Computed values

We ran PBE+D4 on the (11-20) surface of AgAlTe2 (R-3m) (8.2 Å film) and found that its electron affinity is 3.40 eV. We ran HSE06 on a 2D slab of WSSe (P-3m1) (1-layer-thick film) (remark: doubtful) and found that its electron affinity is 3.77 eV. When a sheet of Mo2WS3Te3 is calculated with r²SCAN (remark: doubtful), the electron affinity is 4.88 eV. We ran rev-vdW-DF2 on a sheet of WMoTe4 (Pmma) (1 layer) and found that its electron affinity is 3.89 eV. We ran GGA-PBE on the (110) facet of fluorite-type BaCl2 (10.3 Å thin film) and found that its electron affinity is 1.45 eV. We ran GGA-PBE on the (11-20) facet of CuPt-ordered InGaSb2 (4.5 Å thin film) and found that its electron affinity is 3.83 eV. When the (11-20) facet of GeSi3 (P3m1) (H-terminated 7.7 Å slab) is calculated with GGA-PBE, the electron affinity is 2.99 eV. When a 2D slab of PbSn2O3 (P21/m) (2-layer) is calculated with LDA, the electron affinity is 3.18 eV. When the (111) facet of Si (H-terminated 9.5 Å slab) is calculated with r²SCAN, the electron affinity is 3.62 eV. When the (11-20) surface of ZnSiN2 (R3m) (9.2 Å film) is calculated with HSE06@PBE, the electron affinity is 3.94 eV. When the (100) facet of TiO2(B) (11.7 Å thin film) is calculated with GGA-PBEsol, the electron affinity is 4.73 eV. Experiment gives TiO2 (phase not stated) an electron affinity of 4 eV. We ran GGA-PBEsol on the (110) facet of zinc blende GaN (4.8 Å thin film) and found that its electron affinity is 4.33 eV. Experimentally, GaN (P63mc) has an electron affinity of 4.06 eV (approximate). When the (010) facet of GeSi2N4 (P21/m) (7.4 Å thin film) is calculated with PBE+D3(BJ), the electron affinity is 4.72 eV. When a 2D slab of WMoO6 (Amm2) (1-layer-thick film) is calculated with LDA (remark: doubtful), the electron affinity is 8.30 eV. We ran HSE06@PBE on a sheet of CdMgCl4 and found that its electron affinity is 3.44 eV. When the (010) facet of YSc3InN5 (Imm2) (9.2 Å thin film) is calculated with GGA-PBEsol, the electron affinity is 3.17 eV.